Computed values

GeRu₆Si₂ (P-62m), on the lattice of Pd6GeSi2 | DFT (PBEsol) | average nearest-neighbor distance 2.493 angstrom | Ru-site bond distance averaged over the first neighbor shell 2.668 angstrom
MoO₃ (molybdic anhydride) (R-3c) | r2SCAN meta-GGA (remark: doubtful) | average nearest-neighbor distance 1.897 angstrom
InKSi (P-6m2), on the lattice of KGaSi | r2SCAN meta-GGA | average nearest-neighbor distance 2.805 angstrom
Lu4C2SSe (P-6m2), on the lattice of Sc4C2SSe | DFT (PBEsol) | average nearest-neighbor distance 2.417 angstrom | mean distance between the lutetium site and the 3 closest atoms 2.339 angstrom
Ti4Fe (I4/m), +1.6% biaxial strain in the (001) plane, other dimensions held | r2SCAN meta-GGA | average nearest-neighbor distance 2.569 angstrom | distance from titanium to the closest atom in its first coordination shell 2.569 angstrom | maximum distance from Ti to its first-shell neighbors 3.000 angstrom
Fe2NiPd (Cmmm), on the lattice of Fe2PtPd | DFT (PBEsol) | average nearest-neighbor distance 2.650 angstrom | mean distance between the nickel site and the 12 closest atoms 2.659 angstrom
B19 IrW, +1.5% biaxial strain in the (100) plane, other dimensions held | r2SCAN meta-GGA | average nearest-neighbor distance 2.734 angstrom | distance from iridium to the closest atom in its first coordination shell 2.734 angstrom | maximum distance from Ir to its first-shell neighbors 2.851 angstrom
Hg3In3As2PSe3 (Cm), +4.5% biaxial strain in the (010) plane, other dimensions held | r2SCAN meta-GGA | average nearest-neighbor distance 2.644 angstrom | distance from phosphorus to the closest atom in its first coordination shell 2.552 angstrom | maximum distance from P to its first-shell neighbors 2.661 angstrom
F₆NaRb₂Rh (Fm-3m), on the lattice of K2NaRhF6 | DFT (PBEsol) | average nearest-neighbor distance 2.191 angstrom | mean distance between the rubidium site and the 12 closest atoms 2.953 angstrom
B2 RuTi, +4.5% shear strain between [001] and [110] | r2SCAN meta-GGA | average nearest-neighbor distance 2.599 angstrom | distance from titanium to the closest atom in its first coordination shell 2.599 angstrom | maximum distance from Ti to its first-shell neighbors 2.712 angstrom
AgMg₂Y₃ (P4/mmm), on the lattice of Mg2Sc3Ag | r2SCAN meta-GGA | average nearest-neighbor distance 3.037 angstrom | Y-site bond distance averaged over the first neighbor shell 3.213 angstrom
Ga₂S₂Te (R3m), on the lattice of Sb2S2Te | r2SCAN+rVV10 | average nearest-neighbor distance 2.651 angstrom | mean distance between the gallium site and the 6 closest atoms 2.728 angstrom
Ag₂AlCu (Imm2), on the lattice of Ag2CuIn | r2SCAN meta-GGA | average nearest-neighbor distance 2.818 angstrom | mean distance between the aluminum site and the 12 closest atoms 2.881 angstrom
Co₃N (tricobalt nitride) (P6₃22), +1.5% uniaxial strain along [0001], other dimensions held | r2SCAN meta-GGA | average nearest-neighbor distance 1.875 angstrom | distance from cobalt to the closest atom in its first coordination shell 1.875 angstrom | maximum distance from Co to its first-shell neighbors 1.875 angstrom
InO₆ScZn₃ (R3m), on the lattice of ScZn3GaO6 | r2SCAN meta-GGA | average nearest-neighbor distance 1.943 angstrom | mean distance between the indium site and the 5 closest atoms 2.011 angstrom
HfTiCN (I41md), on the lattice of HfZrCN | r2SCAN meta-GGA | average nearest-neighbor distance 2.266 angstrom | mean distance between the titanium site and the 6 closest atoms 2.306 angstrom
AgSn2 (I4/mcm), on the lattice of AgIn2 | DFT (PBEsol) | average nearest-neighbor distance 2.890 angstrom | mean distance between the tin site and the 15 closest atoms 3.339 angstrom
Cu₂F₆Sr (P-31m), on the lattice of SrNi2F6 | r2SCAN meta-GGA | average nearest-neighbor distance 2.052 angstrom | mean distance between the copper site and the 6 closest atoms 2.003 angstrom
Hf2BSe (R3m), on the lattice of Hf2CSe | DFT (PBEsol) | average nearest-neighbor distance 2.407 angstrom | mean distance between the boron site and the 6 closest atoms 2.316 angstrom
GeHfIrLi (F-43m), on the lattice of LiHfIrSi | r2SCAN meta-GGA | average nearest-neighbor distance 2.659 angstrom | mean distance between the germanium site and the 8 closest atoms 2.659 angstrom
CCu₂Sc₂ (R-3m), on the lattice of Sc2Ag2C | r2SCAN meta-GGA | average nearest-neighbor distance 2.394 angstrom | mean distance between the copper site and the 13 closest atoms 3.120 angstrom
BaGe₂LaZn₂ (P-3m1), on the lattice of BaLaZn2Si2 | r2SCAN meta-GGA | average nearest-neighbor distance 2.772 angstrom | mean distance between the germanium site and the 3 closest atoms 2.466 angstrom
c-boron monoarsenide, +1.8% shear strain between [110] and [001] | r2SCAN meta-GGA | average nearest-neighbor distance 2.061 angstrom | distance from arsenic to the closest atom in its first coordination shell 2.061 angstrom | maximum distance from As to its first-shell neighbors 2.085 angstrom
O₆ScTaZr (P4₂nm), +2.4% biaxial strain in the (001) plane, other dimensions held | HSE06 hybrid DFT | average nearest-neighbor distance 2.030 angstrom | distance from zirconium to the closest atom in its first coordination shell 2.096 angstrom | maximum distance from Zr to its first-shell neighbors 2.147 angstrom